Ca₂CuZn₇ (P4̄m2)
functional: DFT (r2SCAN)
volume: 18 Å^3/atom

Co₂MnGa (P4/mmm)
functional: DFT (r2SCAN)
elastic tensor component C11: 344 GPa
elastic tensor component C12: 64.2 GPa
elastic tensor component C13: 149 GPa
elastic tensor component C33: 249 GPa
elastic tensor component C44: 141 GPa
elastic tensor component C66: 52.0 GPa

Ca₂RhPd (P4/mmm)
functional: DFT (r2SCAN)
ΔH_f: -0.5 eV per atom

BaCuScTeSe₂ (Cmcm)
functional: r2SCAN+rVV10
average electron effective mass: 0.76 m_0

C₁₆H₁₂K₂N₄O₂₂U (P1̄)
functional: r2SCAN+U
bulk/shear modulus ratio: 2.02
longitudinal sound velocity: 3.53 km/s
transverse acoustic velocity: 1.93 km/s
v_m: 2.15 km/s
Debye temp.: 284 K
κ_min: 0.81 W/m-K

Sc5RhGa4 (P4/mmm)
functional: DFT (r2SCAN)
hyperbolic window width: 0.00 eV
⟨ε_2^inter⟩ (800–2500 nm): 32

RaCu₂O₂ (I4₁/amd)
functional: r2SCAN shifted to the HSE06 gap
calculated excess of the optical onset over the energy gap: 0.25 eV
energy at which direct absorption first reaches 10 per micrometre: 3.76 eV
linear absorption coefficient (direct transitions, 589 nm): 0.00 per μm
ideal PCE at 0.5 μm absorber thickness (direct transitions only): 5.6 %

Mg₃Pt₂Si₂ (Pbcm)
functional: DFT (r2SCAN)
mean Bader atomic volume of magnesium: 6.2 Å^3
mean Bader atomic volume of platinum: 31.6 Å^3
mean Bader atomic volume of silicon: 20.0 Å^3